{"formula": "bare C54-TiSi2(001)", "case": "reaction Hf(NMe2)4 → Hf(NMe2)3* + NMe2* (Hf(NMe2)4 = tetrakis(dimethylamido)hafnium) at a full inhibitor layer of butylphosphonic acid (bound by BuPO3H2 → PC4H10O3* + H*; 3.8 per nm²), 1.57 nm² cell", "xc": "optB88-vdW//r2SCAN+rVV10", "remark": "not checked against measurements; other bonds change too; the slab has a lower form", "reaction energy (from the separated reactants to the adsorbed products) [eV]": -1.52}
{"formula": "BBB(a) → B2(a) + B(a) on the Si-terminated (111) face of NiSi₂", "xc": "rev-vdW-DF2", "remark": "the surface itself rearranges", "B-B distance in the transition state (breaking bond) [Å]": 2.40, "magnitude of the transition state's imaginary frequency (rigid slab) [cm-1]": 296, "net Bader charge on the adsorbate in the transition state [e]": -2.37, "zero-point correction to the forward barrier [eV]": -0.02}
{"formula": "monoclinic HfO2", "sg": "P21/c", "case": "Fe on Hf's site, in its lowest form at each charge", "xc": "HSE06", "remark": "the supercell may bias an open shell's anisotropy; not checked against measurements", "change in formation energy at a hydrostatic volume change of -1.5% (charge -1, Fermi level at the valence band top) [meV]": -26, "change in formation energy at a hydrostatic volume change of +1.5% (charge -1, Fermi level at the valence band top) [meV]": 39, "change in formation energy at -2% biaxial strain in the (001) plane (charge -1, Fermi level at the valence band top) [meV]": -73, "change in formation energy at +2% biaxial strain in the (001) plane (charge -1, Fermi level at the valence band top) [meV]": 57, "change in formation energy at -1% strain under uniaxial stress along [100] (charge -1, Fermi level at the valence band top) [meV]": 24, "change in formation energy at +1% strain under uniaxial stress along [100] (charge -1, Fermi level at the valence band top) [meV]": -22}
{"formula": "gaseous HOCO", "case": "name: hydroxyformyl radical", "xc": "PBE0-D3(BJ)//ωB97X-D3(BJ)", "remark": "this method's mean absolute error is over its lab check's limit", "adiabatic electron affinity [eV]": 1.28}
{"formula": "aqueous conversion of [Cu(C₂H₈N₂)(H₂O)]⁺ and C₂H₈N₂ into [Cu(C₂H₈N₂)₂]⁺ and H₂O", "case": "ligand, in any protonation state: ethylenediamine", "xc": "LC-ωPBE-D3(BJ)/SMD//B3LYP-D4 with no outer waters", "remark": "the same calculation in ωB97M-V/SMD missed its lab check; the method's mean absolute error on like measurements is 8.8 log units", "log10 of the binding constant at 25 °C": 9.0}
{"formula": "gaseous GaMe2(OEt)", "case": "name: ethoxodimethylgallium", "xc": "ωB97M-V//ωB97X-D3(BJ)", "remark": "not checked against measurements", "vertical ionization energy [eV]": 9.59, "adiabatic ionization energy [eV]": 8.66}
{"formula": "amorphous indium gallium zinc oxide with an atomic ratio of In:Ga:Zn = 1:3:2", "case": "Ga atom (bonded to 4 O; 3.54 Å from the defect) at interstitial H (charge -1; as H on metal; nearest metals Zn at 1.6 Å, In at 2.1 Å, Ga at 2.4 Å, Ga at 3.1 Å and Ga at 3.2 Å)", "xc": "r2SCAN", "remark": "such values missed their lab check; a learned potential made the glass; usually not the lowest form at this charge; includes a lasting rearrangement of the glass", "quadrupole coupling C_Q of ⁷¹Ga [MHz]": -15.0, "field-gradient asymmetry η": 0.58}
{"formula": "PtSe₂ on SnS₂ (antiparallel heterobilayer, AbC BaC stacking)", "case": "site order bottom to top, uppercase = anion, coherently strained layers", "xc": "HSE06 on r2SCAN+rVV10 geometries", "remark": "not checked against measurements", "valence band maximum relative to the vacuum above (at Γ) [eV]": -6.064, "share of the valence band maximum on layer 1 from the bottom [%]": 0.00, "share of the valence band maximum on layer 2 from the bottom [%]": 100, "conduction band minimum relative to the vacuum above (at M) [eV]": -5.120, "share of the conduction band minimum on layer 1 from the bottom [%]": 98, "share of the conduction band minimum on layer 2 from the bottom [%]": 2}
{"formula": "Ni adatom on free-standing O-doped 1H-MoSe₂ monolayer (one upper-face Se replaced by O)", "xc": "r2SCAN+rVV10", "remark": "not checked against measurements; the path crosses beside the opening; a trap on the path costs more to leave", "barrier to pass through the sheet from where it lands (from above) [eV]": 0.95, "barrier to pass through the sheet from where it lands (from below) [eV]": 1.28}
{"formula": "O-deficient orthorhombic Pca2_1 ZrO₂ with uncompensated vacancies on 3.12% of the O sites", "case": "zero stress, Zr₃₂O₆₂ supercell, homogeneous polarization switching via the tetragonal phase", "xc": "r2SCAN+rVV10", "mean travel of the anions relative to the cations [Å]": 0.613, "effective charge of an anion over its travel [e]": -1.98}
{"formula": "surface reaction CO₂_ads → CO_ads + O_ads on single-crystal Rh(111)", "xc": "harmonic transition-state theory on RPBE//rev-vdW-DF2", "remark": "the reactant is unbound in this method, so this means little", "log10 of the forward rate constant in s⁻¹ (200 °C)": 1.0, "log10 of the forward rate constant in s⁻¹ (300 °C)": 2.7, "log10 of the forward rate constant in s⁻¹ (400 °C)": 3.9}
{"formula": "an O vacancy near the interface of amorphous HfO2 on monolayer WSe2", "case": "3.5 Å into the amorphous HfO2 from interface 2, at a site bonded to 4 Hf", "xc": "HISS", "remark": "one site in one model; one charge is only metastable; a lower structure may be missing; the same calculation in HSE06 missed its lab check", "transition level above valence band of monolayer WSe2 (+2/0) [eV]": 2.19}
{"formula": "the gas-phase dissociative ionization e⁻ + SiCl4(NHMe2) → SiCl4⁺ + HNMe2 + 2 e⁻", "xc": "B2GP-PLYP-D3(BJ)//ωB97X-D3(BJ)", "remark": "not checked against measurements", "thermochemical threshold energy at 0 K [eV]": 11.55}
{"formula": "removal of one chlorine atom from an isolated ZnCl₂(NH₃) molecule to leave ZnCl(NH₃)", "xc": "r2SCAN-D4//ωB97X-D3(BJ)", "remark": "not checked against measurements", "bond dissociation energy at 0 K [eV]": 4.61}
{"formula": "hafnon (hafnium(IV) silicate)", "case": "vacancy on the Hf sublattice (V_Hf), charge -3, spin 1/2, about Cs symmetry, nucleus: Hf with 8 O at 2.11 to 2.26 Å, 4.56 Å from the atom with the most spin", "xc": "HSE06", "remark": "this charge is never the stable one; the isotropic part lacks core polarization", "principal ¹⁷⁷Hf hyperfine value (smallest in size) [MHz]": -1.40, "principal ¹⁷⁷Hf hyperfine value (middle in size) [MHz]": -1.44, "principal ¹⁷⁷Hf hyperfine value (largest in size) [MHz]": -1.60}
{"formula": "supported Mo_5 cluster on 1L SnS₂ (1T polytype)", "xc": "r2SCAN+rVV10", "remark": "this method missed its lab check; reactions weren't searched for, so a lower one may exist", "energy of a form that breaks surface bonds, relative to the lowest intact form [eV]": -7.44}
{"formula": "single Na interstitial in low-density amorphous SiO₂", "case": "charge state 0, averaged over cells", "xc": "r2SCAN+rVV10 on r2SCAN geometries", "remark": "not checked against measurements; the glass is a bond-switching model; charge or spin leaves the guest in some cells", "barrier to migrate 10 Å from its lowest site [eV]": 0.34}
{"formula": "gas-phase dissociative ionization e⁻ + tBu-amd → CH3CNC(CH3)3⁺ + NtBu + 2 e⁻", "case": "parent molecule: the neutral radical of the N,N'-di-tert-butylacetamidinato ligand", "xc": "ωB97M-V//ωB97X-D3(BJ)", "remark": "not checked against measurements", "thermochemical threshold energy at 0 K [eV]": 8.41}
{"formula": "amorphous silicon oxyfluoride (SiOF) whose F atomic fraction is 7% (represented by Si₃₆F₈O₆₈)", "case": "reaction Si-O + HF → Si-F + H-O of one molecule with one Si-O bond, pristine network before the molecule arrives, at one representative 1.63 Å bond from the attacked Si in its SiO4 unit to the leaving O, which bridges 2 Si at 130°", "xc": "r2SCAN+rVV10", "remark": "the glass is a bond-switching model", "Bader charge of the attacked Si [e]": 3.27, "Bader charge of the leaving O [e]": -1.63}
{"formula": "reaction Cu(CF3C(O)CC(CF3)O)(vtms)* → Cu(vtms)* + CF3C(O)CC(CF3)O* on Cu(111)", "case": "vtms: vinyltrimethylsilane, SiC5H12", "xc": "harmonic transition-state theory on r2SCAN+rVV10//rev-vdW-DF2", "remark": "the same calculation in rev-vdW-DF2 missed its lab check on barriers; no saddle was found on the path", "log10 of the forward rate constant in s⁻¹ (200 °C)": 11.0, "log10 of the forward rate constant in s⁻¹ (300 °C)": 11.5, "log10 of the forward rate constant in s⁻¹ (400 °C)": 11.9}
{"formula": "amorphous SiO2 with 4.1 OH per nm²", "case": "etch step (*O)2SiF2 + HF(g) → (*O)SiF3 + *OH (HF breaking the Si-O back bond; once the site has reacted with 1 HF), at a site where one Si atom starts bonded to F at 1.57, F at 1.57, O at 1.61, O at 1.61 Å, 1.45 nm² cell", "xc": "transition-state theory on rev-vdW-DF2//r2SCAN+rVV10", "remark": "r2SCAN+rVV10 missed its lab check on barriers; one patch of a glass that a learned potential made; one site of one small amorphous model; the surface is metastable, as it has a lower form", "log10 of the rate of crossing the barrier in s⁻¹ (from the gas at 1 Torr, per free site, 250 °C)": -4.9, "log10 of the rate of crossing the barrier in s⁻¹ (from the gas at 1 Torr, per free site, 600 °C)": -2.0, "log10 of the rate constant of crossing the barrier in s⁻¹ (from the adsorbed state, 25 °C)": -10.9, "log10 of the rate constant of crossing the barrier in s⁻¹ (from the adsorbed state, 250 °C)": -0.9, "log10 of the rate constant of crossing the barrier in s⁻¹ (from the adsorbed state, 600 °C)": 4.5}
{"formula": "amorphous indium gallium zinc oxide with an atomic ratio of In:Ga:Zn = 1:2:1", "case": "O atom (neighbours Ga at 1.96 Å (which has 5 O), In at 2.07 Å (5 O), In at 2.12 Å (6 O); 3.97 Å from the defect) at an O vacancy (charge 0; the missing O was bonded to 2 Ga and 1 Zn; nearest metals Zn at 1.6 Å, Ga at 1.6 Å, Ga at 1.6 Å, Ga at 3.1 Å and Ga at 3.3 Å)", "xc": "HSE06 ΔSCF on r2SCAN geometries", "remark": "not checked against measurements; a learned potential made the glass", "core-level O 1s binding-energy shift (relative to its element's mean in the defect-free film) [eV]": -0.86}
{"formula": "bare Mo(110)", "case": "F atom (bonded to Mo, and to Mo of the surface; F-Mo 1.96 Å, F-surface Mo 2.23 Å; one of 2 alike) of intact adsorbed MoF6, coverage 0.89 per nm²", "xc": "r2SCAN ΔSCF on r2SCAN+rVV10 geometries", "remark": "its lab check passed, but had no case like this; at best metastable, as a reacted form is lower", "core-level F 1s binding energy (from the Fermi level, calibrated to one measured line) [eV]": 684.96}
{"formula": "an isolated pair of neutral Li and Fe atoms", "case": "lowest electronic state found, spin-unrestricted", "xc": "scalar-relativistic r2SCAN", "expectation value of S² (0.7 Å apart)": 0.75, "expectation value of S² (0.8 Å apart)": 0.75, "expectation value of S² (0.9 Å apart)": 0.76, "expectation value of S² (1 Å apart)": 0.79, "expectation value of S² (1.1 Å apart)": 3.89, "expectation value of S² (1.2 Å apart)": 3.91}
{"formula": "breakdown of Ti(HBr)NBr₃ already adsorbed on N/Ti-terminated TiN(100) into TiNBr₃* and HBr*", "xc": "harmonic transition-state theory on RPBE//rev-vdW-DF2", "remark": "freeing the products takes more than this barrier; only an estimate, as no saddle converged; a reactant or product has no intact minimum", "log10 of the forward rate constant in s⁻¹ (200 °C)": 12.6, "log10 of the forward rate constant in s⁻¹ (300 °C)": 12.5, "log10 of the forward rate constant in s⁻¹ (400 °C)": 12.5}
{"formula": "the gas-phase dissociative ionization e⁻ + SiO → Si + O⁺ + 2 e⁻", "xc": "PBE0-D3(BJ)//ωB97X-D3(BJ)", "remark": "not checked against measurements", "thermochemical threshold energy at 0 K [eV]": 21.66}
{"formula": "ZrCp(NMe2)3 adsorbed on Si(100)-(2×1), with one Cl on each dimer atom", "case": "associative (non-dissociative) adsorption at 0.85 nm⁻²", "xc": "HSE06-D3//r2SCAN+rVV10", "remark": "not checked against measurements; the gap nearly closes, so it's sensitive to the cell and method", "adsorption energy (negative if bound) [eV]": -0.67}
{"formula": "first intermediate in the aqueous cleavage of the Si-O bond of Si(OH)3-OB(OH)3⁻ (a cluster model of borosilicate glass) by water (helped by H3PO4)", "case": "3 further explicit waters, etchant at 1 mol/L, associative path; at this point: adduct", "xc": "B3LYP-D4/C-PCM", "Si-O distance (bond to the leaving group) [Å]": 1.769}
{"formula": "activated complex through which WCl₆ and SiH(CH₃)₃ exchange ligands in the gas phase to form WHCl₅ and SiCl(CH₃)₃", "case": "on the S = 0 spin surface", "xc": "ωB97X-D3(BJ)", "magnitude of the imaginary frequency [cm-1]": 111, "W-Si distance (additional bond between the two reactants) [Å]": 3.31, "W-Si Mayer bond order (additional bond between the two reactants)": 0.14, "total Hirshfeld charge on the first reactant's atoms [e]": -0.17}
{"formula": "threefold-coordinated C atom with one dangling bond and three Si neighbours, near the interface between SiO₂ and the polar (0001) and (000-1) faces of 4H-SiC (model no. 4)", "case": "in the 4H-SiC, 1.0 Å away from interface 2 with SiO₂, C face (0001̄)", "xc": "HISS", "remark": "one site in one model; the same calculation in HSE06 failed its lab check", "transition level above valence band of 4H-SiC (0/-1) [eV]": 2.10}
{"formula": "Fe single atom + 2 V_Se2 (adjacent columns) in free-standing 1H-MoSe₂ monolayer", "xc": "HSE06+rVV10 on r2SCAN+rVV10 geometries", "remark": "not checked against measurements; leaving the opening costs more", "barrier to pass through the sheet from where it lands [eV]": 0.25, "barrier to pass through the sheet from its deepest site [eV]": 0.49}
{"formula": "MgO (magnesium monoxide)", "case": "substitutional F on the O site (F_O), q = +1", "xc": "r2SCAN", "remark": "such values missed their lab check", "initial-state O 1s binding-energy shift from the perfect crystal (mean over 9 atoms 2.9 Å from the defect's centre) [eV]": 0.49}